Computed values

We ran transition-state theory on r2SCAN+rVV10 (no better than guessing on published processes) on the initial uptake of tricarbonyl(trimethylenemethane)ruthenium after the inhibitor thiophene (100 Pa; a full layer wherever it stays) on uncovered TiN(100) vs. amorphous Si3N4 functionalized with NH2 at 4.3/nm² and NH at 4.3/nm² (under 10 Pa of precursor) (remark: this method missed its lab check on sticking probabilities; first steps on ideal surfaces, not a film's selectivity; one patch of a glass that a learned potential made; the limits are for a further step that takes 1 s or no time; the slab has a lower form; this approach missed its lab check on selectivity) and found that its lower limit of log10 of the uptake rate on TiN(100) over that on Si3N4 (150 °C) is 9.4, its lower limit of log10 of the uptake rate on TiN(100) over that on Si3N4 (250 °C) is 5.3, its lower limit of log10 of the uptake rate on TiN(100) over that on Si3N4 (350 °C) is -7.1, its upper limit of log10 of the uptake rate on TiN(100) over that on Si3N4 (150 °C) is 13.4, its upper limit of log10 of the uptake rate on TiN(100) over that on Si3N4 (250 °C) is 13.8 and its upper limit of log10 of the uptake rate on TiN(100) over that on Si3N4 (350 °C) is -3.0.